Calculated properties

| Formula | System | Functional | Remark | Result |
|---|---|---|---|---|
| O vacancy in low-density a-InGaZnO4 (density 5.24 g/cm³) | Δμ = 0 relative to ½O2, EF = CBM, sample 7 with 168 atoms | DD-PBE0 | a learned potential made the glass; not checked against measurements | E_form (q = +2, most stable site) 3.49 eV; E_form (q = 0, most stable site) 2.26 eV |
| hydrogen interstitial defect in a-Ga-Zn-O, Ga/Zn = 2/1 | Δμ = 0 relative to ½H2, EF = CBM, sample 5 with 168 atoms | HISS | a learned potential made the glass; not checked against measurements | E_form (q = +1, most stable site) 0.25 eV; ΔEf(q = -1) at the lowest-energy site, with q = -1 limited to the hydride -1.08 eV |